- ferroelectric lithium tantalate, Zr replacing Ta: r2SCAN with HSE06 band edges + a polaron self-interaction correction (remark: such peaks were too low in GaN; this method missed its lab check on levels) PL peak position for radiative electron capture by the 0 charge state 3.01 eV
- KCu2Se2 in I4/mmm, r2SCAN structure: r2SCAN meta-GGA ballistic conductance per unit area across the (001) plane 0.128 ×10¹⁵ S/m², ballistic conductance per unit area across the (100) plane 0.377 ×10¹⁵ S/m², ballistic conductance per unit area across the (110) plane 0.377 ×10¹⁵ S/m², ballistic conductance per unit area across the (101) plane 0.367 ×10¹⁵ S/m², ballistic conductance per unit area across the (111) plane 0.372 ×10¹⁵ S/m²
- amorphous InGaZnO₄ with a low mass density of 4.75 g cm⁻³, In atom (bonded to 5 O; 3.81 Å from the defect) at an O vacancy holding two H (charge 0; as two H on metals; the missing O was bonded to 2 In and 1 Zn; nearest metals In at 2.1 Å, In at 2.5 Å, Zn at 2.5 Å, Zn at 2.6 Å and Zn at 3.7 Å): HSE06 on r2SCAN geometries (remark: such values missed their lab check, which had only other elements; a learned potential made the glass) quadrupole coupling constant C_Q of ¹¹⁵In 238 MHz
- a-InGaZnO (In:Ga:Zn = 3:1:1), O atom (bonded to 3 In; 3.70 Å from the defect) at an O vacancy (charge 0; the missing O was bonded to 2 In and 1 Zn; nearest metals In at 1.7 Å, Zn at 1.8 Å, In at 1.9 Å, In at 3.3 Å and Zn at 3.3 Å): LAK on r2SCAN geometries (remark: such values missed their lab check; a learned potential made the glass; it may ionize in a larger cell; includes a lasting rearrangement of the glass) nuclear quadrupole coupling constant C_Q of ¹⁷O -3.99 MHz
- a-InGaZnO (In:Ga:Zn = 4:1:1), Ga atom (bonded to 4 O; 2.07 Å from the defect) at an O vacancy (charge +2; the missing O was bonded to 3 In and 1 Ga; nearest metals Ga at 2.1 Å, In at 2.5 Å, In at 2.5 Å, In at 2.6 Å and Zn at 2.8 Å): HSE06 on r2SCAN geometries (remark: such values missed their lab check; a learned potential made the glass; the sign means little, as η is near 1) ⁷¹Ga quadrupole coupling constant (C_Q) 21.2 MHz
- β-gallium oxide in C2/m, no. 12, C replacing O, 3-fold Ga-coordinated O site, mean distance 1.91 Å, total magnetic moment 1 μB for q = +3 and 0 μB for q = +2, metastable configuration for q = +2: DD-r2SCAN (remark: it has rearranged away from the named sites; one charge is never the lowest (negative U); such values missed their lab check) vertical emission energy for radiative capture of an electron by the defect in charge state +3 0.39 eV, E_opt (vertical), electron photoionization to the conduction band from charge +2 3.88 eV
- BuOH adsorbed on Ru(0001), with a quarter layer of O in hcp hollows (2×2), undissociated, 0.99 molecules/nm²: vdW-DF2 shortest bond from adsorbate O to surface Ru 2.36 Å
- rock salt titanium nitride in Fm3̄m, no. 225, migration of the F_N–V_N pair, path: the lowest for long-range travel: RPBE (remark: not checked against measurements) barrier height for migration 2.38 eV
- two-Si-backed N dangling-bond trap near the Si₃N₄-on-Si(001) interface, 1.6 Å into the amorphous Si3N4 from interface 2, total charge 0, reaction: N-H → bare N + H in a nearby bond: HSE06 hybrid DFT (remark: one path at one site in one model; not checked against measurements) forward reaction barrier 3.16 eV
- H-terminated Si₀.₅Ge₀.₅(100)-(2×1) (one H per dimer atom), band of the Ge-H stretch of GeH bonded to Ge and two Si (one mode per cell) at the reacting site after the step Si-H* + HfCl4 → Si-HfCl3* + HCl, 1.2 nm² surface cell: rev-vdW-DF2 (remark: one random arrangement of the alloy; the product may have lower forms) harmonic frequency 1998 1/cm
- CH₂CHCCH on the Ni/Si-terminated NiSi(010) surface (b < a < c setting): r2SCAN+rVV10//rev-vdW-DF2 (remark: the same calculation in rev-vdW-DF2 missed its lab check) surface binding energy of the adsorbate, E_b (negative if bound) -3.92 eV, formation energy w.r.t. CH₄(g) + H₂(g) 3.71 eV
- gas-phase reaction NbMe5 → NbMe4 + Me: PBE0-D3(BJ) Nb-L bond length in the reactant (L = leaving ligand, bound through C) 2.163 Å, sum of Wiberg-Mayer bond orders to the leaving ligand 0.90, inverse compliance constant of the breaking bond 179 N/m, Bader charge of the leaving ligand in the reactant -0.42 e, D_e (frozen fragment geometries) 293 kJ/mol